{"formula": "RuO2", "sg": "P42/mnm", "case": "P trapped at a vacancy of O, P next to 3 O, host Ru displaced off the lattice sites, including the vacancy's formation, P taken from PH3 with release of H2, removed O referred to the pure element", "xc": "PBEsol on rescaled r2SCAN geometries", "remark": "not checked against measurements; run without spin, though r2SCAN would give the crystal moments", "solution energy E_sol excluding zero-point energy [eV]": 2.19, "impurity solution energy after r2SCAN zero-point correction [eV]": 2.07}
{"formula": "ZrC", "sg": "Fm-3m", "case": "interstitial Pd", "xc": "RPBE on r2SCAN geometries", "remark": "not checked against measurements; it pushes an atom of C off its site", "solution energy of Pd relative to bulk Pd [eV]": 5.67}
{"formula": "TiC", "sg": "Fm-3m", "case": "Cd on C's site, rich limits set by the pure elements or spontaneous vacancies, ignoring other compounds", "xc": "RPBE on r2SCAN geometries", "remark": "not checked against measurements", "dissolution energy of Cd from bulk Cd (Ti-rich) [eV]": 4.98, "dissolution energy of Cd from bulk Cd (C-rich) [eV]": 5.48}
{"formula": "TiSi2O6 in non-crystalline form", "case": "one NH3 molecule, lowest-energy interstitial site of one cell, centre 2.42 Å from the nearest pristine host atom, shortest contact with the host H···O 2.17 Å", "xc": "r2SCAN on r2SCAN+rVV10 geometries", "remark": "not checked against measurements; a learned potential made the glass; bonds of the glass change", "solution energy E_sol (gas-phase reference, negative = bound) [eV]": -1.01}
{"formula": "trigonal Ni2Al3", "sg": "P-3m1", "case": "Ti at the Ni position (Ti_Ni), chemical potentials bounded by the elemental phases or spontaneous vacancy formation, competing compounds not considered", "xc": "r2SCAN", "remark": "not checked against measurements", "dissolution energy of Ti from bulk Ti (Ni-rich) [eV]": 3.08, "dissolution energy of Ti from bulk Ti (Al-rich) [eV]": 1.48}
{"formula": "hexagonal WC (tungsten carbide)", "sg": "P-6m2", "case": "Fe at the W position (Fe_W), chemical potentials bounded by the elemental phases or spontaneous vacancy formation, competing compounds not considered", "xc": "optB86b-vdW on r2SCAN geometries", "remark": "not checked against measurements", "dissolution energy of Fe from bulk Fe (W-rich) [eV]": 1.95, "dissolution energy of Fe from bulk Fe (C-rich) [eV]": 1.46}
{"formula": "hexagonal Ti2AlN", "sg": "P63/mmc", "case": "La at the Al position (La_Al)", "xc": "PBEsol on r2SCAN geometries", "remark": "not checked against measurements", "heat of solution of lanthanum (references: bulk La and bulk Al) [eV]": 2.74}
{"formula": "tetragonal Ta4N5", "sg": "I4/m", "case": "Os at the N position (Os_N), energetically preferred site among the inequivalent ones", "xc": "PBEsol on r2SCAN geometries", "remark": "not checked against measurements", "solution energy of Os relative to bulk Os and N2 [eV]": 5.37}
{"formula": "orthorhombic TiSi (titanium monosilicide)", "sg": "Pnma", "case": "Li interstitial (Li_i)", "xc": "RPBE on r2SCAN geometries", "remark": "not checked against measurements", "solution energy of Li relative to bulk Li [eV]": 2.68}
{"formula": "Ni3Si", "sg": "Pm-3m", "case": "Cr on Ni's site", "xc": "r2SCAN", "remark": "not checked against measurements", "heat of solution of chromium (references: bulk Cr and bulk Ni) [eV]": 0.72}
{"formula": "an extra Mo atom in amorphous ZrO2", "case": "charge +2, Fermi level at mid-gap, mean over cells' lowest sites", "xc": "r2SCAN+rVV10 on r2SCAN geometries", "remark": "not checked against measurements; a learned potential made the glass; charge or spin leaves the guest in some cells", "solution energy referenced to bulk Mo [eV]": 0.45, "solution energy referenced to the isolated Mo atom [eV]": -5.53}
{"formula": "cubic Au (gold)", "sg": "Fm-3m", "case": "substitutional Cd dopant (Cd_Au)", "xc": "optB86b-vdW on r2SCAN geometries", "remark": "not checked against measurements", "solution energy of Cd relative to bulk Cd [eV]": -0.55}